First-principles data

When SnS (P-1) is calculated with r2SCAN+rVV10, the electron band mass is 0.22 m_e. Experiment gives SnS (orthorhombic, Pnma) an electron mass of 0.45 m_e (density-of-states). When elpasolite Rb2KGaF6 (Fm-3m) is calculated with r²SCAN, the formation enthalpy is -3.07 eV/atom.